DFT results

crystal	symmetry	case	method	remark	result
AlGaNP	No. 1	-	BEEF-vdW	-	atomic volume 15.8 Å^3/atom
palladium tin selenide (Pd5SnSe2)	No. 139	under biaxial strain of -1.5% in the (001) plane	HSE06+D3(BJ)	-	electronic density of states near the Fermi level (within about 0.2 eV) 0.262 states/eV per atom; elastic strain energy 4.185 meV atom⁻¹; average of the two in-plane principal stresses (tension taken as positive) -2.808 GPa
IrCu2Al	P2/m	-	PET-OMAD-S (machine-learned potential)	without LO-TO splitting	ω_max(Γ) 368 cm-1
barium zinc silicide (BaZn3Si)	No. 107	-	PBEsol	-	ab-plane ρ × λ 13.18 10⁻¹⁶ Ω m²; out-of-plane (c-axis) ρλ product 16.96 10⁻¹⁶ Ω m²; ν_VRH 0.243; polycrystalline longitudinal sound velocity 4.362 km/s; transverse wave speed cT in a polycrystalline solid 2.543 km/s; Debye temperature from elastic constants 308.0 K